CuV₃O₈ (space group No. 8) / DFT-r2SCAN / elastic modulus c11: 150 GPa / elastic modulus c12: 146 GPa / elastic modulus c13: 67.4 GPa / elastic modulus c22: 220 GPa / elastic modulus c23: 54.9 GPa / elastic modulus c33: 57.8 GPa
K₂S₂O₇ (space group No. 15) / DFT-r2SCAN / energy above the convex hull: 0.0 meV per atom / cohesion energy: 4.31 eV atom⁻¹ / crystallographic density Dx: 2.58 g/cm^3; vs expt.: density 2.512 g/cm³ (monoclinic)
Hf₄C₃S (space group No. 166) / DFT-r2SCAN / ε2^inter(0.5 eV): 60 / ε2^inter(0.75 eV): 32 / ε2^inter(1 eV): 23 / ε2^inter(1.25 eV): 21 / ε2^inter(1.5 eV): 17 / ε2^inter(2 eV): 9.6
Ra₂PoSe₂ (space group No. 139) / r2SCAN+rVV10 / calculated min. direct gap (incl. SOC): 1.50 eV
MnSn2F6 (space group P-3m1) / r2SCAN+U+rVV10 / hole effective mass in the ab plane: 2.1 m_0 / effective hole mass along the crystallographic c axis: 5.1 m_0
K₃LiSiO₄ (space group No. 14) / r2SCAN shifted to the HSE06 gap / lowest photon energy with direct absorption coefficient α_dir ≥ 1 μm⁻¹: 6.36 eV / calculated absorption edge offset above Eg: 0.83 eV / lowest photon energy with direct absorption coefficient α_dir ≥ 10 μm⁻¹: 6.96 eV / α_dir(589 nm): 0.00 per μm / ideal solar cell efficiency for a 0.5 μm thick absorber with direct absorption only: 0.0 %
Pm₂TbHoN₄ (space group No. 10) / r2SCAN shifted to the HSE06 gap / refractive index at 589 nm approximately along c*: 2.78 / refractive index at 589 nm for light polarized at 7° to a: 2.79 / n (E ∥ b, λ = 589 nm): 2.79
V₅W₅Si₆ (space group No. 38) / DFT-r2SCAN / mean Bader charge on vanadium atoms: 0.88 e / mean Bader charge on tungsten atoms: 0.26 e / mean Bader charge on silicon atoms: -0.95 e